DFT results

## an isolated pair of neutral Na and Sb atoms, lowest electronic state found, head-on collision, by centre-of-mass energy
scalar-relativistic CCSD(T) results
remark: not checked against measurements
distance of closest approach at 1 eV: 2.143 Å
distance of closest approach at 3 eV: 1.947 Å
distance of closest approach at 10 eV: 1.597 Å
distance of closest approach at 30 eV: 1.280 Å
distance of closest approach at 100 eV: 0.996 Å
distance of closest approach at 300 eV: 0.757 Å

## a free-standing (100) film of 6 cation layers cut from β (C2/m) Ga2O3, indexed on a 12.2 × 3.0 × 5.8 Å cell, 2×1 cell, with 2 HCl taken up on each face per 35 Å² cell
LDA on r²SCAN+rVV10 geometries results
remark: not checked against measurements; sensitive to the arrangement of H
size of the vacuum-level shift from one face to the other: 0.00 eV

## AlH2F adsorbed on W(110)
r²SCAN+rVV10//rev-vdW-DF2 results
remark: the same calculation in rev-vdW-DF2 missed its lab check on binding energies; some starts fell apart, so it may be short-lived
harmonic free energy of adsorption at 10 Pa and 200 °C: -2.55 eV
harmonic free energy of adsorption at 10 Pa and 300 °C: -2.30 eV
harmonic free energy of adsorption at 10 Pa and 400 °C: -2.06 eV

## ruthenium (P6₃/mmc), ledge along [0001] on the (101̄0)-oriented surface, vicinal surface: (41̄3̄0), unreconstructed, step height: one layer, terrace width: 9.4 Å, terrace termination: short d12, edge termination: 2nd lowest PBEsol energy, min. CN: 5 (Ru)
LDA on rescaled PBEsol geometries results
remark: such dipoles came out smaller than the few measured ones
step dipole per period along the edge (positive values lower the work function): 0.394 D

## gas-phase reaction Al(CH3CH(CH2)CH3)2I → Al(CH3CH(CH2)CH3)I + CH3CH(CH2)CH3
ωB97M(2)//PBE0-D3(BJ) results
remark: not checked against measurements
heat of reaction, ΔH, at 298 K: 331.0 kJ/mol

## amorphous HfO₂ with 6.7 OH/nm², reaction SiH3Me → SiH2Me* + H* (SiH3Me = methylsilane), in-plane cell area 1.19 nm², pressure of the gas 10 Pa
transition-state theory on optB88-vdW//r²SCAN+rVV10 results
remark: r2SCAN+rVV10 missed its lab check on sticking probabilities; one patch of a glass that a learned potential made; with estimated vibrations
decadic logarithm of the rate coefficient in s⁻¹ for reaction out of the adsorbed state at 250 °C: 2.4

## dibarium nitride (R3̄m), cell and coordinates from the r²SCAN meta-GGA
r²SCAN + Boltzmann transport with a constant mean free path results
remark: not checked against measurements; without dispersion, so weakly bound layers or chains may lie too far apart
orbital magnetoresistance with the field perpendicular to the current (three-axis average, field × mean free path = 100 T nm): 0.65 %
orbital magnetoresistance with the field perpendicular to the current (three-axis average, field × mean free path = 1000 T nm): 32 %
three-axis-averaged longitudinal orbital magnetoresistance at Bλ = 100 T·nm: 0.47 %
three-axis-averaged longitudinal orbital magnetoresistance at Bλ = 1000 T·nm: 20 %

## Ti5Si3 (P63/mcm), C on Si's site
PBEsol results
remark: not checked against measurements
ΔEf relative to the most stable C site (Ti-rich limit set by E_f = 0 for a native defect): 1.13 eV
ΔEf relative to the most stable C site (Si-rich limit set by E_f = 0 for a native defect): 3.50 eV
formation energy above that of the most favorable C site, for chemical potentials at the middle of their allowed range: 2.31 eV

## amorphous indium gallium zinc oxide with an atomic ratio of In:Ga:Zn = 1:1:2, O atom (of those within 4 Å) whose 1s level changes most at an O vacancy holding two H (charge 0)
HSE06 on r²SCAN geometries results
remark: such values missed their lab check; a learned potential made the glass; some sites include a lasting rearrangement of the glass
mean magnitude of the ¹⁷O quadrupolar coupling constant C_Q over 5 sites: 3.23 MHz
¹⁷O NMR quadrupolar coupling magnitude abs(C_Q), lowest of 5 sites: 1.79 MHz
largest absolute ¹⁷O quadrupole coupling constant C_Q among 5 sites: 5.46 MHz
standard deviation (1σ) of the magnitude of the ¹⁷O quadrupolar coupling constant C_Q over 5 sites: 1.66 MHz

## rhodium metal (Fm3̄m), free-standing (111) nanofilm (thickness 0.66 nm), thickness: 3 atomic layers, top-side adsorbate: ordered Cl at 8 atoms/nm², temperature: 300 K, transport direction: [12̄1]
RPBE on rescaled r²SCAN geometries results
remark: not checked against measurements; the adsorbed atoms are so close that they probably repel and overlap
Sharvin conductance per unit width with EF shifted by -0.2 eV: 14.3 G₀/nm
Sharvin conductance per unit width with EF shifted by -0.1 eV: 14.5 G₀/nm
Sharvin conductance per unit width with EF shifted by +0.1 eV: 13.1 G₀/nm
Sharvin conductance per unit width with EF shifted by +0.2 eV: 13.3 G₀/nm

## amorphous indium gallium zinc oxide (In:Ga:Zn = 1:3:6 in atomic ratio) with interstitial oxygen, at a site where it rests at charge 0 as a peroxide ion, with O bonded to Ga at 1.93 Å, Ga at 1.95 Å, and O bonded to Zn at 1.97 Å, Zn at 2.05 Å
DD-PBE0 results
remark: a learned potential made the glass; not checked against measurements, and a related check on crystals missed; a single hole may be bound too weakly; one site in one model; includes a lasting rearrangement of the glass
effective correlation energy U_eff: -0.18 eV

## Li/Hf co-substituted wurtzite AlN with cation-site fractions of 4.17% Li and 8.33% Hf, single-domain, fully relaxed Al₄₂Hf₄Li₂N₄₈ supercell, one special quasi-random structure
LDA results
remark: not checked against measurements
piezoelectric tensor element e33: 1.99 C m⁻²
piezoelectric tensor element e31: -0.70 C m⁻²
piezoelectric tensor element e15: -0.34 C m⁻²
piezoelectric stress constant e31,f of a clamped thin film: -1.52 C m⁻²

## low quartz (silica), interstitial H adjacent to an O interstitial, total magnetic moment 1 μB for q = 0 and 0 μB for q = -1, metastable configuration at q = 0
HSE06 results
remark: one vibration describes it poorly; such values missed their lab check
HR factor, q = 0, starting at the q = -1 geometry: 37
effective vibrational quantum ħΩ at charge 0 along the generalized coordinate Q between charge states 0 and -1: 37 meV
HR factor, q = -1, starting at the q = 0 geometry: 55
effective vibrational quantum ħΩ at charge -1 along the generalized coordinate Q between charge states 0 and -1: 40 meV
emission FWHM at 0 K for electron capture in charge state 0: 0.52 eV

## reaction 13/3 [Al(CH3)2Cl]2(g) + TiI4(g) → Al3Ti(s) + 13/3 Al(CH3)Cl2(g) + 4/3 AlI3(g) + 13 CH3(g)
optB88-vdW//rev-vdW-DF2 results
remark: this method missed its lab check, putting depositions too far uphill
ZPE-uncorrected reaction energy (electronic energies only): 29.21 eV
Gibbs free energy change at 200 °C for gaseous reactants and products each at 1 bar: 18.40 eV
Gibbs free energy change at 300 °C for gaseous reactants and products each at 1 bar: 16.45 eV
Gibbs free energy change at 400 °C for gaseous reactants and products each at 1 bar: 14.53 eV

## elementary step *Al(Me-amd)(CH₃) → *Al(Me-amd) + *CH₃ over Al/Rh-terminated RhAl(110), Me-amd: N,N'-dimethylacetamidinate
rev-vdW-DF2 results
remark: this method puts whole depositions too far uphill
reaction energy with each species adsorbed separately: 0.07 eV

## the aqueous oxidation of the Ga-N bond of Ga(OH)2(H2O)-NH2 (a cluster model of GaN) by H2O2, 3 further explicit waters, etchant at 1 mol/L, multistep oxidation
PBE0-D3(BJ)/SMD//B3LYP-D4 results
remark: this method missed its lab check; includes the metal's uptake of water; the metal may hold too few waters
ΔG(separated reactants → reactant complex) at 25 °C: 2.5 kJ/mol
ΔG‡(TS1) relative to separated reactants (Ga–O formation + 2 H transfers, 25 °C): 55.3 kJ/mol
free energy at 25 °C of the intermediate with the bond unbroken and a new non-aqua ligand on the metal centre, relative to the isolated reactants: 11.7 kJ/mol
ΔG(TS2) vs. separated reactants (N–O forming, Ga–N and O–O breaking, H transfer, 25 °C): 148.5 kJ/mol
Gibbs free energy change from the separated reactants to the product complex at 25 °C: -83.7 kJ/mol